[LDA] zinc-blende tantalum monocarbide, (110) slab, t_film = 5.0 Å: surface energy = 2.52 J m⁻²; vs observed: TaC (phase not stated): mean surface energy = 1.29 J/m² (1373 K)
[PBEsol] NaHS (sodium hydrogen sulfide) (P2₁/m): heat of formation = -0.71 eV atom⁻¹; vs observed: NaHS (R-3m): formation enthalpy = -0.8167 eV/atom (298 K)
[PBE] MoSi2C3 (P3m1), neutral Si-on-C antisite (next to 3 Mo and 1 Si), 24-atom cell: average outward displacement of the defect's nearest neighbors = 0.336 angstrom, maximum host-atom displacement = 0.361 angstrom
[LDA] In₂Ga₃Al₃N₈ (Pm), point defect Ge_Al (site 2 of 3), 1 of 6 replaced (remark: doubtful: it includes the strain energy of another functional's geometry): substitutional energy = 3.69 eV
[PBE0@PBE] SnGeBi4Te8 (C2/m), sheet, 2 layers: calculated smallest valence-to-conduction band gap at the same k-point = 1.414 eV
[PBE] In₅P₂As₂Sb (Imm2), (100) slab, t_film = 4.4 Å: EA = 3.63 eV
[LDA] K₂Sn₂O₃ (R3̄m): ω_max(Γ) of the simulation cell = 726.3 cm-1
[rev-vdW-DF2] CdCl2-type nickel(II) chloride, sheet, 3 layers thick: maximum atom-resolved spin moment = 1.423 μ_B
[PBE] HgAlInS₂Se₂ (C2), point defect Vac_In⁰, vs. pure elements, 35 atoms/cell: E_form = 3.31 eV
[PBE+D3] Al2AsPO8 (I-4), Cd substituting for Al, 1 in 4 (remark: doubtful): total magnetic moment per cell = 0.000 μ_B, maximum atom-resolved spin moment = 0.000 μ_B
[PBE] Hf₂ZrTi₂N₅ (C2/m), point defect Sn_Ti, 1 of 6 replaced: electronic density of states near the Fermi level (within about 0.4 eV) = 0.338 states/eV per atom
[r²SCAN] WHfO₄ (Pmn2₁), (100) slab, t_film = 6.1 Å (remark: doubtful: it includes the strain energy of another functional's geometry): surface energy = 1.06 J m⁻²
[PBE] In₃PAsSb (P3m1), (112̄0) slab, t_film = 6.5 Å: ionisation energy = 4.78 eV
[PBEsol] Rb₂SnF₆ (rubidium hexafluorostannate) (P3̄m1), (101̄0) slab, t_film = 16.1 Å: ionisation energy = 7.14 eV
[PBE+D3(BJ)] ordered SnS₀.₅Se₁.₅ (C2/m), sheet, number of layers: 1: avg. NN distance rNN = 2.657 angstrom, z_max − z_min of the atomic positions = 3.371 angstrom, a-axis lattice constant = 3.790 angstrom, lattice constant b = 13.09 angstrom
[PET-OMat-S (machine-learned potential)] K₂MgCrF₆ (I4/mmm) (remark: doubtful: the cell and its end members may not have kept one structure): E_mix (ref. KCrF₃ and KMgF₃, both C2/m) = 5.667 meV per atom
[PBE] CuCrS2 (R3m) (remark: doubtful: it includes the strain energy of another functional's geometry): heat of formation = -0.53 eV atom⁻¹
[SevenNet-0+D3(BJ) (machine-learned potential)] Sn2S3Se (P21/m): heat of formation = -0.50 eV atom⁻¹
[PBEsol] CsCNO (Pnma): average volume per atom = 23.4 Å³ per atom
[HSEsol] CuPt-ordered Ga₀.₅Al₀.₅As (R3m), (112̄0) slab, t_film = 4.1 Å: ionisation energy = 5.93 eV
[RPBE+D3] Si₆GeC₅ (P31m), point defect Ge_C⁰ (site 1 of 2), vs. pure elements, 36 atoms/cell (remark: doubtful: it includes the strain energy of another functional's geometry): E_form = 3.59 eV
[PBE] zinc-blende aluminium phosphide, (110) slab, t_film = 9.7 Å: calculated smallest valence-to-conduction band gap at the same k-point = 1.299 eV; vs observed: bulk AlP (zincblende, F-43m): smallest direct gap = 3.62 eV (300 K, excitonic gap, photoluminescence)
[PBE+D3(BJ)] KC (Immm), (100) slab, t_film = 9.3 Å (remark: doubtful: it includes the strain energy of another functional's geometry): surface energy = 0.39 J m⁻²
[MACE-MPA-0 (machine-learned potential)] LuGa₃ (Pm3̄m), point defect Vac_Ga⁰, 32-atom supercell, Lu-rich conditions: E_form = 0.37 eV